DFT results

compound, symmetry, case, method, remark, result
"rearranged, initially bare monoclinic HfO₂(001) surface at an adsorbed HF coverage of 0.9 nm⁻²", -, simulation cell with a 1.05 nm² cross-section parallel to the surface, rev-vdW-DF2//r2SCAN+rVV10, -, surface-modification-induced change in vacuum level relative to the electrostatic potential at the slab center 0.01 eV
β-Si₃N₄, P6₃/m, "Nᵢ, spin magnetic moments of 0 and 1 μB in charge states +1 and 0, respectively", DD-r2SCAN, such values missed their lab check, "E_rel (q = +1, from the q = 0 geometry) 1.08 eV; Huang-Rhys parameter for charge state +1, from the relaxed geometry of charge state 0 13; effective phonon energy ħΩ in charge state +1, along the +1/0 configuration coordinate 77 meV; E_rel (q = 0, from the q = +1 geometry) 1.17 eV; Huang-Rhys parameter for charge state 0, from the relaxed geometry of charge state +1 13; effective phonon energy ħΩ in charge state 0, along the +1/0 configuration coordinate 81 meV"
H/Si(001)-(2×1), -, "band of the Ge-B stretch of BH2 bonded to two Ge (mixed with the skeletal bend at GeH bonded to B, Ge and two Si; the higher in wavenumber of 2 such; one mode per cell) at the reacting site after the step BH3(g) + H* → BH2* + H2(g) (at a surface Ge atom next to Ge), cell covering 2.4 square nanometres", GGA-PBEsol, the product may have lower forms, average length of the bonds undergoing the stretching vibration 1.983 angstrom
Br substituting for one Si atom at a depth of 1.5 Å in Si-terminated CoSi₂(111), -, -, rev-vdW-DF2, "metastable, as the impurity lies over 1 eV lower away from the site", h_Br above the clean-surface top atomic plane -1.36 angstrom; Br displacement from the ideal lattice site 0.10 angstrom; Br–Co nearest-neighbour distance 2.35 angstrom; Br–Si nearest-neighbour distance 2.79 angstrom; AIM atomic charge q_Br -0.32 e; max. host atom displacement 0.24 angstrom
"amorphous multicomponent oxide with In, Ga and Zn cations in a mole ratio of 2:1:3", -, "O atom (neighbours Ga at 1.84 Å (which has 4 O), Zn at 1.92 Å (2 O), Zn at 2.08 Å (5 O), Zn at 2.18 Å (4 O); 3.16 Å from the defect) at an O vacancy holding two H (charge 0; as two H on metals; the missing O was bonded to 1 In and 2 Zn; nearest metals Zn at 2.2 Å, In at 2.2 Å, Zn at 2.4 Å, In at 2.9 Å and Zn at 3.2 Å)", HSE06 on r2SCAN geometries, such values missed their lab check; a learned potential made the glass, C_Q(¹⁷O) 3.45 MHz; quadrupolar asymmetry parameter η_Q 0.31
single Ni adatom on the adsorbate-free Ti-terminated TiN(111) face, -, -, transition-state theory on RPBE with rev-vdW-DF2's prefactor, "the same calculation in r2SCAN+rVV10 missed its lab check on barriers; the program warned about an electronic state; the slab's magnetism may be an artefact; only a scale, as the barrier is under 3 kT", site-to-site jump frequency per path along the easiest direction at 250 °C 1e+11 s⁻¹; site-to-site jump frequency per path along the easiest direction at 400 °C 2e+11 s⁻¹
Rh(111) (clean surface), -, "surface Rh atom (bonded to 9 Rh, and to C of the adsorbate; 0.1 Å above the adsorbate-free surface's top heavy atom) beside reacted GaEt3 (split into C2H5Ga (on Rh) and 2 × C2H5 (on Rh)), adsorbed at an areal density of 1.01/nm²", r2SCAN on r2SCAN+rVV10 geometries, other products may be lower, "Rh Bader charge (ground state) 0.06 e; final-state partial charge on Rh from Bader analysis, including the charge of the core hole -0.07 e"
"amorphous multicomponent oxide with In, Ga and Zn cations in a mole ratio of 5:1:3", -, "In atom (bonded to 5 O; to 6 O without the defect; 2.62 Å from the defect) at an O vacancy (charge +2; the missing O was bonded to 2 In and 2 Zn; nearest metals Zn at 2.3 Å, In at 2.6 Å, Zn at 2.8 Å, In at 2.8 Å and Ga at 3.1 Å)", HSE06 on r2SCAN geometries, "such values missed their lab check, which had only other elements; a learned potential made the glass; includes a lasting rearrangement of the glass", ¹¹⁵In quadrupolar coupling constant C_Q 217 MHz